ZrGeSb (space group P4/nmm), (101) surface, 13.8 Å film by DFT-PBEsol → work function 4.58 eV